When rhodium interstitial in amorphous Hf2Si2O5N2 (energetically preferred site of each cell, arithmetic mean over cells) is calculated with r2SCAN+rVV10 on r2SCAN geometries (remark: not checked against measurements; a learned potential made the glass; charge or spin leaves the guest in some cells), the (3+/2+) level relative to the valence band maximum is 0.85 eV.
When an extra Al atom in amorphous sp²-bonded BN (mean over cells' lowest sites) is calculated with HSE06 on r2SCAN geometries (remark: not checked against measurements; the glass is a bond-switching model; charge or spin leaves the guest in some cells; an electronic state is unsure; a charge between them is left out, as it didn't stay on the guest; inside a band), the (3+/1+) level relative to the valence band maximum is -0.22 eV.
We ran HISS on the V_{C}–Al_{Si} complex in 4H-SiC (on the hexagonal site of C and the quasi-cubic site of Si, magnetic moment 0 μB at charge +1 and 1 μB at charge 0, metastable configuration at charge +1) (remark: this method missed its lab check) and found that its (1+/0) level relative to the valence band maximum is 2.29 eV and its (1+/0) level's depth below the conduction band minimum is 1.39 eV.
We ran r2SCAN with HSE06 band edges + a polaron self-interaction correction on a B_{O} center in B-Ta2O5 (Wyckoff position 8f, coordinated by 2 Ta at 1.92 Å on average) (remark: a charge may not be stable; the host's gap is unsure) and found that its (0/1-) level relative to the valence band maximum is 4.09 eV and its (0/1-) level's depth below the conduction band minimum is 0.65 eV.
We ran G0W0@r2SCAN + r2SCAN+rVV10 relaxation energies on an Ir_{As} center in monoclinic As2Se3 (P21/c, #14) (4e Wyckoff site, 3 Se neighbours, mean distance 2.43 Å) (remark: a lower state may be missing; spin-orbit coupling matters here, and is left out; less sure for a partly filled d or f shell; a charge may not be stable; not converged with the cell's size; not checked against measurements) and found that its (2-/3-) level relative to the valence band maximum is 1.91 eV.
We ran r2SCAN+rVV10 + SOC on 2% biaxially compressed free-standing ML 2H-MoS2 containing one Ti_Mo defect (remark: such values missed their lab check) and found that its (1+/0) level relative to the valence band maximum is -0.24 eV, its (1+/0) level's depth below the conduction band minimum is 2.16 eV, its (+1/0) transition level referenced to vacuum is -6.27 eV, its (0/1-) level relative to the valence band maximum is 0.65 eV, its (0/1-) level's depth below the conduction band minimum is 1.27 eV and its (0/-1) transition level referenced to vacuum is -5.38 eV.
When the Si_{Hf}–Nb_{Hf} complex in monoclinic HfO2 (spin state with total moment 1 μB for defect charge -2 and 2 μB for defect charge -3) is calculated with HSE06 (remark: may be a broken-symmetry spin state; the pair isn't bound at some charges), the (2-/3-) level relative to the valence band maximum is 5.23 eV and the (2-/3-) level's depth below the conduction band minimum is 0.49 eV.
When a N_{Se} center in antimonselite (Sb2Se3) (substitutional on Wyckoff letter c (multiplicity 4), antimony coordination number 3, mean neighbour distance 2.87 Å) is calculated with HSE06 (remark: a charge may not be stable; not checked against measurements), the (4+/2+) level relative to the valence band maximum is 0.16 eV, the (4+/2+) level's depth below the conduction band minimum is 1.28 eV, the (2+/1+) level relative to the valence band maximum is 0.17 eV and the (2+/1+) level's depth below the conduction band minimum is 1.27 eV.
When a Cd_{C} center in C (Fd-3m, #227) (spin state with total moment 2 μB for defect charge 0 and 1 μB for defect charge -1) is calculated with HSE06, the (0/1-) level relative to the valence band maximum is 2.52 eV and the (0/1-) level's depth below the conduction band minimum is 2.77 eV.
When C on Si's site in alpha-Si3N4 (P31c) (on the 6c site with 4 N neighbours at a mean 1.74 Å) is calculated with DD-RSH-CAM, the (1+/0) level relative to the valence band maximum is 1.15 eV and the (1+/0) level's depth below the conduction band minimum is 6.11 eV.
We ran r2SCAN with HSE06 band edges on Cr on Ga's site in Ga3AlP4 (P-43m) (an ordered alloy) (remark: less sure for a partly filled d or f shell; this method missed its lab check) and found that its (1+/0) level relative to the valence band maximum is 0.70 eV, its (1+/0) level's depth below the conduction band minimum is 1.59 eV, its (0/1-) level relative to the valence band maximum is 1.21 eV, its (0/1-) level's depth below the conduction band minimum is 1.08 eV, its (1-/2-) level relative to the valence band maximum is 1.96 eV and its (1-/2-) level's depth below the conduction band minimum is 0.33 eV.
When the Y_{Al}–C_{N} complex in wurtzite AlN (most favourable atomic arrangement for each defect charge) is calculated with HSE06 (remark: the pair may not be bound; not checked against measurements), the (0/1-) level relative to the valence band maximum is 2.46 eV, the pressure coefficient of the (0/-1) transition level relative to the valence band maximum is 5 meV/GPa and the linear pressure coefficient of E_CBM − ε(0/-1) is 39 meV/GPa.
We ran DD-RSH-CAM on a vanadium-for-Y substitution in YAG (Al5Y3O12) (remark: less sure for a partly filled d or f shell; the host's gap may be too wide; this method missed its lab check) and found that its (2+/1+) level relative to the valence band maximum is 1.17 eV, its (2+/1+) level's depth below the conduction band minimum is 6.91 eV, its (1+/0) level relative to the valence band maximum is 2.24 eV, its (1+/0) level's depth below the conduction band minimum is 5.84 eV, its (0/1-) level relative to the valence band maximum is 5.35 eV and its (0/1-) level's depth below the conduction band minimum is 2.72 eV.
We ran rev-vdW-DF2 on free-standing WSi2N4 monolayer with an H adatom (remark: one charge is never the lowest in HSE06 (negative U); such values missed their lab check) and found that its (1+/0) level relative to the valence band maximum is 0.84 eV, its (1+/0) level's depth below the conduction band minimum is 1.24 eV, its (+1/0) transition level referenced to vacuum is -4.51 eV, its (0/1-) level relative to the valence band maximum is 0.61 eV, its (0/1-) level's depth below the conduction band minimum is 1.47 eV and its (0/-1) transition level referenced to vacuum is -4.74 eV.
When Au on In's site in InAlP2 (P-4m2) is calculated with G0W0@r2SCAN + r2SCAN relaxation energies (remark: spin-orbit coupling matters here, and is left out; less sure for a partly filled d or f shell; not converged with the cell's size; not checked against measurements), the (1-/2-) level relative to the valence band maximum is 1.39 eV.
We ran DD-RSH-CAM on a B_{O} center in MgO (Fm-3m, #225) (remark: the host's gap may be too wide) and found that its (4+/3+) level relative to the valence band maximum is 3.64 eV.